{"compound": "zinc-blende GaAs", "space_group": "F-43m", "system": "Sn on Ga's site next to a vacancy of Ga, charge -1, spin 1/2, about C1 symmetry, nucleus: As with 3 Ga at 2.42 to 2.45 Å, 3.66 Å from the atom with the most spin", "method": "DFT-HSE06", "remark": "probably depends on the cell's size; sensitive to the k-mesh", "⁷⁵As nuclear quadrupole coupling constant [MHz]": -50.5, "η": 0.16, "spin density integrated over the atom's Voronoi cell [electrons]": 0.044, "integrated s spin density inside the atomic PAW sphere [electrons]": 0.004, "net p-electron spin within the atom's projector augmented-wave sphere [electrons]": 0.022, "d-orbital spin population in the atom's PAW sphere [electrons]": 0.001}